First-principles data

At the DFT (r2SCAN) level, rhombohedral CaGa2O(BO3)2 in R-3c, no. 167 shows a shear modulus of 31 GPa and a Young's modulus of 85 GPa.
According to DFT (r2SCAN), monoclinic CaTh4N4 in P2/m, no. 10 has a shear modulus of 63 GPa and a Young's modulus of 160 GPa.
According to r2SCAN+U, wolframite-type MgWO4 in P2/c, no. 13 has a shear modulus of 70 GPa and a Young's modulus of 182 GPa.
According to DFT (r2SCAN), triclinic Ca2MgMoO6 in P-1, no. 2 has a shear modulus of 51 GPa and a Young's modulus of 134 GPa.
According to DFT (r2SCAN), tetragonal TiWFe4Al2 in P4/mmm, no. 123 has a shear modulus of 163 GPa and a Young's modulus of 398 GPa.
According to DFT (r2SCAN), hexagonal Tb2Co2I in P6_3/mmc, no. 194 has a shear modulus of 31 GPa and a Young's modulus of 80 GPa.
At the DFT (r2SCAN) level, rhombohedral Zr4C3H2 in R-3m, no. 166 shows a shear modulus of 147 GPa and a Young's modulus of 355 GPa.
At the r2SCAN+rVV10 level, Zn5S3F4 in P-4m2 shows a shear modulus of 18 GPa and a Young's modulus of 50 GPa.
At the DFT (r2SCAN) level, tetragonal Sc2HfN3 in I4/mmm, no. 139 shows a shear modulus of 184 GPa and a Young's modulus of 439 GPa.
At the DFT (r2SCAN) level, pseudowollastonite-type SrGeO3 in C2/c shows a shear modulus of 38 GPa and a Young's modulus of 97 GPa.
At the DFT (r2SCAN) level, NaPaPd6 in P4/mmm shows a shear modulus of 54 GPa and a Young's modulus of 143 GPa.
According to DFT (r2SCAN), orthorhombic Mg3Cr2F12 in P2_12_12, no. 18 has a shear modulus of 45 GPa and a Young's modulus of 113 GPa.
At the DFT (r2SCAN) level, hexagonal Zr2W3Si in P6_3/mmc, no. 194 shows a shear modulus of 84 GPa and a Young's modulus of 221 GPa.
At the DFT (r2SCAN) level, Fe3Ga2 in I4/mmm shows a shear modulus of 40 GPa and a Young's modulus of 110 GPa.
At the DFT (r2SCAN) level, NbGaAl2 in I4/mmm shows a shear modulus of 111 GPa and a Young's modulus of 263 GPa.
According to DFT (r2SCAN), LaYCu6Ga4Rh4O24 in P23 has a shear modulus of 103 GPa and a Young's modulus of 268 GPa.
At the DFT (r2SCAN) level, triclinic Cu2Nb4O11 in P1, no. 1 shows a shear modulus of 69 GPa and a Young's modulus of 178 GPa.
At the DFT (r2SCAN) level, orthorhombic In5As3P2 in Cmc2_1, no. 36 shows a shear modulus of 31 GPa and a Young's modulus of 79 GPa.
At the r2SCAN+rVV10 level, SnO in Pca21 shows a shear modulus of 17 GPa and a Young's modulus of 40 GPa.
According to DFT (PBEsol), rhombohedral Zn3Ge5Re4O6N10 in R3m, no. 160 has a shear modulus of 119 GPa and a Young's modulus of 306 GPa.
According to DFT (r2SCAN), cubic Li3GdN2 in Ia-3, no. 206 has a shear modulus of 42 GPa and a Young's modulus of 108 GPa.
According to DFT (r2SCAN), ErCuO2 in P63/mmc has a shear modulus of 38 GPa and a Young's modulus of 105 GPa.
According to DFT (r2SCAN), cubic Mg3Ga8Al2Sn3P16 in P23, no. 195 has a shear modulus of 44 GPa and a Young's modulus of 110 GPa.
At the r2SCAN+rVV10 level, GaTeI in Pnma shows a shear modulus of 11 GPa and a Young's modulus of 28 GPa.
At the DFT (r2SCAN) level, monoclinic CaZnWO5 in C2/m, no. 12 shows a shear modulus of 22 GPa and a Young's modulus of 56 GPa.
At the DFT (r2SCAN) level, monoclinic Ca8Gd15AuO32 in C2/m, no. 12 shows a shear modulus of 40 GPa and a Young's modulus of 107 GPa.
According to DFT (r2SCAN), orthorhombic CdSc4Hf(AsO4)6 in Imm2, no. 44 has a shear modulus of 71 GPa and a Young's modulus of 186 GPa.
According to r2SCAN+rVV10, cubic Cs8PdI6 in Pm-3m, no. 221 has a shear modulus of 8 GPa and a Young's modulus of 19 GPa.
According to DFT (r2SCAN), AlZrTe2 in P-3m1 has a shear modulus of 26 GPa and a Young's modulus of 62 GPa.
At the DFT (r2SCAN) level, orthorhombic Cu2GaAlTe4 in Pmn2_1, no. 31 shows a shear modulus of 27 GPa and a Young's modulus of 70 GPa.
According to DFT (r2SCAN), triclinic Tl3Ta24S16 in P-1, no. 2 has a shear modulus of 38 GPa and a Young's modulus of 97 GPa.
According to DFT (r2SCAN), Co2WN3 in Cm has a shear modulus of 49 GPa and a Young's modulus of 133 GPa.